DFT results

We ran PBE on PdNi3Si2 (space group #164) and found that its enthalpy of formation is -0.50 eV per atom.
We ran PET-OMat-S (machine-learned potential) on Mg2ZnSTe2 (space group #156) and found that its enthalpy of formation is -0.76 eV per atom.
We ran PBE on Y2Sc4InN7 (space group #160) and found that its enthalpy of formation is -1.50 eV per atom.
When MgSnSb2 (space group #160) is calculated with r2SCAN (remark: doubtful), the enthalpy of formation is -0.16 eV per atom.